Computed values

At the MS-B86bl level, ordered Hg0.75Zn0.25Se in I-42m, tetragonal shows a formation energy from the elements of -0.3 eV per atom.
According to rev-vdW-DF2, Na2LiGaF6 in Fm-3m, cubic has a formation energy from the elements of -2.8 eV per atom.